DFT results

[rVV10] Ti3Ag [Pm-3n]: formation energy per atom = 0.03 eV atom⁻¹
[PBE+U] CdMnSiO₅ [C2/c, #15]: formation energy per atom = -2.24 eV atom⁻¹
[r²SCAN] Ti₂SiGe₃ [C222, #21]: formation energy per atom = -0.42 eV atom⁻¹
[vdW-DF-cx] Heusler LuCu2In [Fm-3m]: formation energy per atom = -0.32 eV atom⁻¹
[LDA] HgCdSnSe2S2 [C2] (remark: doubtful: it includes the strain energy of another functional's geometry): formation energy per atom = -0.39 eV atom⁻¹
[MACE-MPA-0 (machine-learned potential)] Ti4GeSi3 [R3]: formation energy per atom = -0.54 eV atom⁻¹
[PBEsol] eta-Ta2N3 [Pnma]: formation energy per atom = -1.25 eV atom⁻¹
[r²SCAN] ErCoGa₅ [P4/mmm, #123] (remark: doubtful: it includes the strain energy of another functional's geometry): formation energy per atom = -0.40 eV atom⁻¹
[SevenNet-0 (machine-learned potential)] PbCaZrHfO₆ [F4̄3m, #216]: formation energy per atom = -2.84 eV atom⁻¹
[MACE-MPA-0 (machine-learned potential)] ZrCoGe₂Si₂ [R3m, #160]: formation energy per atom = -0.34 eV atom⁻¹
[PBE+U] Cs2Rb4Fe2O5 [C2/m]: formation energy per atom = -1.45 eV atom⁻¹
[RPBE] Cu3Zn [Pmmm] (remark: doubtful: it includes the strain energy of another functional's geometry): formation energy per atom = -0.01 eV atom⁻¹; vs observed: Cu3Zn (phase not stated): formation enthalpy = -0.0781 eV/atom (298 K)
[PBEsol] Co3PtSi8 [C2/m]: formation energy per atom = -0.57 eV atom⁻¹
[PBEsol] SnGe₂SiO₈ [Pmmn, #59]: formation energy per atom = -1.94 eV atom⁻¹
[PBEsol] ZrGeSiO₆ [P2, #3]: formation energy per atom = -2.56 eV atom⁻¹
[SCAN] MgZnAl₄O₈ [Cm, #8] (remark: doubtful: it includes the strain energy of another functional's geometry): formation energy per atom = -3.01 eV atom⁻¹
[r²SCAN+rVV10] TaReB₄ [P6̄m2, #187] (remark: doubtful: it includes the strain energy of another functional's geometry): formation energy per atom = -0.38 eV atom⁻¹
[PET-OMat-S (machine-learned potential)] NiPd [P6̄m2, #187]: formation energy per atom = 0.08 eV atom⁻¹
[r²SCAN] LiCdPO4 [Pnma] (remark: doubtful: it includes the strain energy of another functional's geometry): formation energy per atom = -2.29 eV atom⁻¹
[LDA] half-Heusler MgAuSn: formation energy per atom = -0.50 eV atom⁻¹
[vdW-DF] CdHgI₄ [P4̄m2, #115]: formation energy per atom = -0.79 eV atom⁻¹
[PBEsol] altaite (PbTe): formation energy per atom = -0.38 eV atom⁻¹; vs observed: formation enthalpy = -73.2 kJ/mol (B1, 298 K)
[PBEsol+D3(BJ)] GaAlNAs [P3m1, #156] (remark: doubtful: it includes the strain energy of another functional's geometry): formation energy per atom = -0.32 eV atom⁻¹
[MACE-MPA-0 (machine-learned potential)] CsCl-type TaW: formation energy per atom = -0.11 eV atom⁻¹